Calculated properties

DFT (PBEsol) gives ZrNiCuAl (#186) an elastic stiffness constant C33 of 255.7 GPa, an elastic stiffness constant C44 of 60.04 GPa, a Poisson's ratio (Hill) of 0.301, an isotropic aggregate V_P of 5.980 km/s, a polycrystalline transverse sound velocity of 3.192 km/s and a Θ_D (elastic) of 434.0 K.

rVV10 predicts that TaTiMoS6 (P3m1) has a N(E) within ~0.2 eV of E_F of 0.465 states/eV per atom.

DFT (PBEsol) gives Cu2GeS3 (Imm2) (+2.4% uniaxial strain along [001], other dimensions held) a N(E) within ~0.2 eV of E_F of 0.101 states/eV per atom, an E_strain of 3.573 meV atom⁻¹ and a uniaxial normal stress (compression negative) of 2.610 GPa.

TM predicts that HgIn₄Sb₄S (#160) has a formation energy of -0.05 eV per atom.

WC gives AlAs (strained +3.6% in shear between [001] and [110]) an E_strain of 4.751 meV atom⁻¹ and a τ_shear of 1.845 GPa.

rVV10 gives HfW2O8 (P-3m1) (-0.8% biaxial strain in the (0001) plane) (remark: doubtful: it relaxed to a cell whose proportions differ from the given one's by over 8%) an E_strain of 0.650 meV atom⁻¹ and a mean in-plane normal stress in the tension-positive convention of -0.810 GPa.

r2SCAN meta-GGA gives SnSi₄Ge (#8) a cell volume per atom of 22.7 Å³/atom.

DFT (PBEsol) predicts that TiAgAl₅ (#123) (remark: without LO-TO splitting) has a maximum zone-center phonon frequency (no LO-TO splitting) of 329 cm⁻¹.

HSE06 hybrid DFT gives ZrHf3N4 (I4/mmm) a theoretical band gap of 0.00 eV.

DFT (PBEsol) predicts that TaRh₅ (#65) has a N(E) within ~0.2 eV of E_F of 0.810 states/eV per atom, an isotropic shear modulus μ (Hill approximation) of 158.7 GPa, a Hill Young's modulus E_H of 402.0 GPa, a Poisson's ratio (Hill) of 0.267, an isotropic aggregate V_P of 6.031 km/s and a polycrystalline transverse sound velocity of 3.401 km/s.

HSE06 hybrid DFT predicts that Cs2SnCl2I2 (I4/mmm) has a cell volume per atom of 43.9 Å³/atom.

HSE06 hybrid DFT gives NbCu (Cmcm) (on the lattice of NbIr) a theoretical band gap of 0.00 eV.